With rev-vdW-DF2, we obtain for H₂(ads) on C₂H₅-precovered Ru(0001) with a C₂H₅ areal density of 5.9 × 10^14 cm⁻² (supercell area of 1.02 nm²) (remark: a rough estimate, and no saddle) a ΔE_pen of the molecule through the layer, relative to the free gas-phase molecule of 0.26 eV.